hydroxylated α-Al2O3(0001), with 15.3 bridging OH per nm², ordered monolayer of the aminosilane C10H12F5NSi (O-H* + R-SiMe2(NMe2) → O-SiMe2R* + HNMe2, R = pentafluorophenyl), 2.04 molecules per nm², 2 per cell
functional: optB88-vdW on rev-vdW-DF2 geometries
remark: this kind of calculation missed its lab check; such changes were mostly too negative
ΔΦ (vacuum level shift, no band bending): 0.98 eV

cubic Y2O3 (Ia-3, cubic), Sc substituting for Y, charge +1, spin 1/2, on the Y site with 6 O at a mean 2.28 Å, about C1 symmetry, nucleus: O with 4 Y at 2.23 to 2.35 Å, 2.98 Å from the atom with the most spin
functional: DD-PBE0 on HSE06 geometries
a_iso(¹⁷O): -2.95 MHz
anisotropic ¹⁷O hyperfine coupling constant b (A∥ = a + 2b): -4.53 MHz
¹⁷O nuclear quadrupole coupling e²Qq/h: -0.98 MHz
integrated spin magnetization in the atom's Voronoi volume: 0.024 electrons

wurtzite Al0.67Sc0.33N(0001) thin-film capacitor with its top and bottom Mo(110) electrodes shorted together, 8 cation planes thick, ordered alloy with zigzag chains of the rarer cation, bcc Mo strained to fit the film, single domain, with Y in place of all the outermost cations at its top interface, polarized away from the top interface
functional: spin-polarized r²SCAN+rVV10 on geometries relaxed without spin
remark: the same calculation in HSE06 missed its lab check; carriers spilled into the film in r2SCAN+rVV10, so barriers and fields reflect a pinned band edge, not the interface
Schottky barrier for electrons Φ_Bn (P away from the contact): -0.38 eV
electron barrier Φ_e at the interface with positive bound polarization charge: 1.59 eV
hole Schottky barrier height with polarization pointing away from the interface: 3.78 eV
hole SBH at the interface on the head side of the polarization vector: 1.81 eV

reaction Ir(hfac)(CO)2(g) + 15/2 H2O2(g) → Ir(s) + 7 CO2(g) + 5 H2O(g) + 6 HF(g), hfac: hexafluoroacetylacetonate
functional: r²SCAN+rVV10//rev-vdW-DF2
remark: this method missed its lab check, putting depositions too far uphill
reaction energy (electronic): -26.48 eV
Δ_rG at 200 °C, p_i = 1 bar for every gas: -33.06 eV
Δ_rG at 300 °C, p_i = 1 bar for every gas: -34.34 eV
Δ_rG at 400 °C, p_i = 1 bar for every gas: -35.62 eV

monoclinic ZrO2 (P21/c), N on O's site next to Nb on Zr's site, charge -1, spin 1/2, on the O site with 4 Zr at a mean 2.21 Å, about C1 symmetry, nucleus: O with 1 Nb at 2.03 Å and 2 Zr at 2.08 to 2.14 Å, 2.03 Å from the atom with the most spin
functional: DD-PBE0 on HSE06 geometries
a_iso(¹⁷O): 3.59 MHz
anisotropic ¹⁷O hyperfine coupling constant b (A∥ = a + 2b): -3.24 MHz
¹⁷O nuclear quadrupole coupling e²Qq/h: -1.48 MHz
integrated spin magnetization in the atom's Voronoi volume: 0.029 electrons

bare (0001)-oriented ruthenium surface, Si atom (bonded to 2 H and 2 N) of intact adsorbed SiH2(NHtBu)2, adsorbate coverage of 0.63 per nm²
functional: RPBE ΔSCF on r²SCAN+rVV10 geometries
remark: its lab check passed, but had no case like this; at best metastable, as a reacted form is lower
Si 2p3/2 binding energy (referenced to the Fermi level, calibrated to one measured line): 100.93 eV

amorphous phase of La2Si2O7, reaction Si-O + CH3OH → Si-OCH3 + H-O of one molecule with one Si-O bond, for cleavage of one typical Si–O bond of length 1.64 Å, Si center bound to 4 O, departing O bound to 1 Si and 2 La, angles at O of 95° and 118° to the bond
functional: PBE0-D3(BJ) on r²SCAN+rVV10 geometries
remark: the same calculation in r2SCAN+rVV10 missed its lab check on reaction energies; a learned potential made the glass; other bonds change too; the search is unsure in glasses with a metal; the molecule splits at another bond first
product-state energy with the free molecule plus empty glass as the zero of energy (negative = more stable): 1.79 eV

CH3OH(ads) → CH3O(ads) + H(ads) on Mo(321) at a F precoverage of 10.8 nm⁻², slab cell with a surface area of 1.11 nm²
functional: RPBE//rev-vdW-DF2
remark: any barrier to entering the layer is left out
apparent activation barrier, referenced to the gas-phase reactant: 0.92 eV

Cu(P(CH3)3)Cp + (CH3)3CNH2 thermal ALD process for Cu on Cu(111), doses: 10 Pa for 2 s then 100 Pa for 10 s, with 5 s purges
functional: a mean-field microkinetic model on optB88-vdW//rev-vdW-DF2 (worse than guessing on published processes)
remark: this model missed its lab check; the precursor already loosens a ligand as it lands; the model has no sink for the precursor's carbon, so any that stays limits growth; no growth of Cu, with solid C favoured; that may be false, as this functional puts deposition too far uphill
net growth per cycle (GPC) of Cu at 300 °C: 0.00 atoms/nm²

ZB GaAs, interstitial Fe atom, charge +2, spin 2, about C3v symmetry, nucleus: Ga with 4 As at 2.43 to 2.54 Å and 1 Fe at 2.86 Å, 2.86 Å from the atom with the most spin, mean of 3 alike
functional: r²SCAN on HSE06 geometries
integrated spin magnetization in the atom's Voronoi volume: 0.014 electrons

O-deficient, Nd-doped monoclinic ZrO2 (P21/c), 6.25% of cation sites holding Nd and 1.56% of O sites empty for charge neutrality, lattice-matched to the polar phase's (001) plane under -2% biaxial strain, own minimum-energy orientation, cation disorder from a single Zr30Nd2O63 SQS
functional: r²SCAN+rVV10
effective coordination number of Nd: 6.1
average bond length of Nd: 2.310 angstrom
effective coordination number of Zr: 6.6
average bond length of Zr: 2.124 angstrom
effective coordination number of O: 3.3
average bond length of O: 2.128 angstrom

SiHCl3* scission to SiCl3* + H* over Ni-terminated δ-phase Ni2Si (100) (lattice axes b < a < c) carrying 2.9 preadsorbed PF3 per nm², slab cell with a surface area of 1.05 nm²
functional: RPBE//rev-vdW-DF2
remark: the layer rearranges into a higher form than its reference, and a lower one may exist; an adsorbed state may be short-lived; it may split as it lands; the reactant is unbound in this method, so this means little
activation energy (E_a) relative to the adsorbed reactant state: 0.04 eV